Computed values

When Cd substituting for Ga in CuGaSiSe4 (I-4) (1 in 5) is calculated with PBEsol+D3(BJ) (remark: doubtful: it includes the strain energy of another functional's geometry), the substitution energy is 1.1 eV.
We ran optB88-vdW on Bi substituting for Sn (Bi_{Sn}) in Mg₂SnZnO₄ (Pm) (1 in 4) (remark: doubtful: it includes the strain energy of another functional's geometry) and found that its substitution energy is 1.4 eV.
When AgNbSe₃ (Cmcm) is calculated with DFT (LDA) (remark: doubtful: it includes the strain energy of another functional's geometry), the formation energy per atom is -0.6 eV per atom.
We ran DFT-r2SCAN on In substituting for vanadium (In_{V}) in a sheet of HfZrVS₆ (1 in 4) and found that its WF is 6.5 eV.
We ran DFT-r2SCAN on SnGe₂Si₄ (Imm2) and found that its lattice parameter along the a axis is 4.000 Å, its unit-cell edge length b is 4.005 Å and its lattice constant c is 39.77 Å.
When the (100) surface of β-plumbic oxide (12.5 Å film) is calculated with MS2 (remark: doubtful: it includes the strain energy of another functional's geometry), the surface energy γ is 0.9 J/m^2.
When an atomically thin sheet of ScSb₅Se₃Te₆ (Cm) (1 layer) is calculated with MACE-MPA-0+D3(BJ) (machine-learned potential), the formation energy per atom is -0.3 eV per atom.
We ran DFT (LDA) on Sr₂HfTe₄ (Pbam) (remark: doubtful: it includes the strain energy of another functional's geometry) and found that its formation energy per atom is -1.3 eV per atom.
We ran DFT-HSE06 on In substituting for Ga in Rh7Ga (Fm-3m) (1 in 4) and found that its substitution energy is 0.8 eV.
When Sn₆Ge₃Si₅ (Cm) is calculated with DFT-PBEsol, the theoretical energy separation between the highest filled and lowest empty states is 0.000 eV.
When the (010) surface of Cs₂PdAuO₄ (Amm2) (13.0 Å film) is calculated with DFT-r2SCAN, the WF is 3.8 eV.
When TiVRh₂ (P4/mmm) is calculated with SG4, the volume is 14 Å3/atom.